First-principles data

Within DFT (r2SCAN), TaTcO4 in I41md is found to have a maximum on-site magnetic moment of 1.05 Bohr magnetons, a volume magnetization μ$_{0M}$ of 0.00 T and an E(lowest non-FM order) − E(FM) of -178 meV per magnetic atom.

Ta$_2$V in Cmmm was studied in r2SCAN+rVV10, where its ρ equals 13.77 g/cm3, its crystal binding energy relative to isolated atoms equals 7.22 eV atom⁻¹ and its electronic DOS g(E$_F$) equals 0.767 per eV per atom.